Computed values

Within HSE06+BSE, ClF2K [R-3m, rhombohedral] is found to have an electron–hole binding energy of the lowest direct excitonic state of 4.586 eV.
Ag5Al intermetallic [P4/mmm, tetragonal] (+1.5% uniaxial strain along [100]) was studied in r2SCAN, where its atomic volume equals 17 Å³ per atom.
rock-salt LaO (+1.5% biaxial strain in the (001) plane) was studied in PBEsol, where its basal-plane ρλ equals 8.785 10⁻¹⁶ Ω m², its product of resistivity and electron mean free path along the c direction equals 8.430 10⁻¹⁶ Ω m², its total energy per atom referenced to zero strain equals 6.782 meV per atom and its mean biaxial stress (tension positive) equals 4.200 GPa.
Br4Se4TiZr [C2, monoclinic] (on the lattice of ZrTiS4Br4) was studied in r²SCAN+D3(BJ), where its mean nearest-neighbor separation equals 2.495 Å and its Se-site bond distance averaged over the first neighbor shell equals 2.300 Å.
TmZn2 [Imma] was studied in HSEsol, where its magnetization M equals 0.7 μB/atom.
Within PBEsol, In3GaP3As [Pm] (at 2 GPa) (remark: without LO-TO splitting) is found to have an ω_max(Γ) of 357 cm^-1.
the cesium lithium manganese telluride CsLiMnTe2 [I-4m2, tetragonal] (+0.8% biaxial strain in the (001) plane) was studied in HSEsol (remark: not the ground state), where its calculated VBM–CBM gap equals 2.0 eV.
LaCuGa2Al intermetallic [I-4m2, tetragonal] was studied in PBEsol, where its electrical resistivity at 300 K equals 19 uOhm cm.
the niobium aluminum carbide Nb5AlC2 [P-6m2, hexagonal] was studied in PBEsol, where its formation energy from the elements equals -0.4 eV per atom.
Cd2Mg2SeTe5Zn2 [Pm, monoclinic] was studied in PET-OMat-S (machine-learned potential), where its formation energy from the elements equals -0.6 eV per atom.
Within WC, ordered Ge0.125Si0.875 [P-4m2, tetragonal] (-4.5% uniaxial strain along [001]) is found to have an atomic volume of 20 Å³ per atom.
BaCuSn3 intermetallic [I4mm, tetragonal] was studied in optB88-vdW, where its minimum optical phonon frequency ω_min at the Γ point (imaginary modes negative) equals 60.94 cm^-1.
Within HSE06, Y2PdZnAl4 [Amm2] is found to have a density of electronic states g(E) within roughly 0.2 eV on either side of the Fermi level of 0.259 states/eV per atom.
the silver arsenide Ag2As [P4/nmm, tetragonal] was studied in r2SCAN, where its product of resistivity and electron mean free path along the c direction equals 15.93 10⁻¹⁶ Ω m².
Within r²SCAN+D3(BJ), Sn2PtS3Se3 [P3m1] (-1.2% uniaxial strain along [0001]) is found to have a length of lattice vector a of 3.706 Å, a lattice parameter c of 17.23 Å, a calculated density of 6.201 g cm⁻³, a mean nearest-neighbor separation of 2.562 Å, a shortest bond length from S to its first coordination sphere of 2.436 Å and a first-shell S bond distance (max.) of 2.585 Å.
Within PET-OMAD-S (machine-learned potential), half-Heusler PtSbSc is found to have a polycrystalline shear modulus in the Voigt-Reuss-Hill approximation of 53.28 GPa, a Hill-averaged Young's modulus of 137.7 GPa, an elastic stiffness constant C11 of 166.4 GPa, an elastic stiffness constant C12 of 82.29 GPa, an elastic stiffness constant C44 of 62.39 GPa and a maximum phonon frequency at Γ (simulation cell) of 247.4 cm^-1.
Within HSE06, Rb2CdF2Cl2 [I4/mmm] (at 1.5 GPa) is found to have a calculated direct band gap of 5.657 eV.
the vanadium gallium carbide V2GaC [R3m, rhombohedral] was studied in MACE-MPA-0 (machine-learned potential), where its atomic volume equals 12 Å³ per atom.
BiNY2 [P4/nmm, tetragonal] was studied in PET-OMAD-S (machine-learned potential), where its atomic volume equals 23 Å³ per atom.
Within PBEsol, the scandium indium nitride Sc4In3N7 [Immm, orthorhombic] is found to have a Debye temperature ΘD from the average sound velocity of 634.7 K.
ScRuZn2 intermetallic [I4/mmm, tetragonal] was studied in revTPSS, where its density of electronic states g(E) within roughly 0.2 eV on either side of the Fermi level equals 0.361 states/eV per atom and its average Fermi velocity equals 6.105 10⁵ m/s.
the barium hafnium oxide Ba4Hf3O10 [I4/mmm, tetragonal] was studied in HSE06, where its atomic volume equals 15 Å³ per atom.
Within PBEsol+D3(BJ), As4MgSi2Zn [Pc, monoclinic] is found to have a formation energy from the elements of -0.1 eV per atom.
Within HSE06, PtCu4 intermetallic [I4/m, tetragonal] is found to have a formation energy from the elements of -0.1 eV per atom.
Within N12, Mn2CoAl intermetallic [F-43m, cubic] (+3% biaxial strain in the (110) plane) (remark: doubtful; without LO-TO splitting) is found to have an ω_max(Γ) of 426 cm^-1.
Within r2SCAN, Ga2S3Sb2Se2Te [P1, triclinic] (remark: doubtful) is found to have a directional harmonic mean hole mass ⟨1/mh*⟩⁻¹ of 0.694 m_0.
Within PET-MAD-S 1.6 (machine-learned potential), Sr2Au intermetallic [I4/mcm, tetragonal] is found to have a minimum optical phonon frequency ω_min at the Γ point (imaginary modes negative) of 38.56 cm^-1.
the hafnium sulfide HfS2 [I4/m, tetragonal] was studied in r2SCAN, where its calculated density equals 5.103 g cm⁻³, its mean nearest-neighbor separation equals 2.521 Å, its length of lattice vector a equals 13.11 Å, its lattice parameter c equals 3.677 Å and its Hf-site bond length averaged over the 6 nearest neighbours equals 2.540 Å. As measured, HfS2 (hexagonal, P-3m1) has a density of 6.03 g/cm³ (theoretical density).
Within r2SCAN, the calcium lutetium tin oxide CaLu2SnO6 [R3, rhombohedral] (remark: without LO-TO splitting) is found to have an ω_max(Γ) of 618 cm^-1.
Y2Ag intermetallic [I4/mcm, tetragonal] was studied in PET-OMat-S (machine-learned potential), where its minimum optical phonon frequency ω_min at the Γ point (imaginary modes negative) equals 55.09 cm^-1.
Within r²SCAN+D3(BJ), the vanadium gallium oxide V3GaO8 [Cm, monoclinic] is found to have a calculated VBM–CBM gap of 0.0 eV.
chalcopyrite ZnSnP2 [I-42d] was studied in r2SCAN (remark: without LO-TO splitting), where its ω_max(Γ) equals 356 cm^-1.